First-principles data

Compound  Case  Theory  Remark  Gibbs free energy of the product complex relative to the separated reactants at 25 °C [kJ/mol]
H2SO4 attack on a Si(OH)2F-OSiH3 cluster representing SiO2 with Si–O bond rupture in aqueous medium  3 further explicit waters, etchant at 1 mol/L, its parts already together, associative path  ωB97M-V/C-PCM//B3LYP-D4  this method missed its lab check  40.6
the aqueous cleavage of the P-O bond of PH(O)(OCH2CH3)-OCH2CH3 by acid hydrolysis with H3O⁺  3 further explicit waters, etchant at 1 mol/L, associative path  DLPNO-CCSD(T)/CBS//B3LYP-D4 plus ωB97M-V/SMD solvation  this method missed its lab check; a structure keeps a stray imaginary mode; probably too high, as the hydronium must stay beside the bond  21.8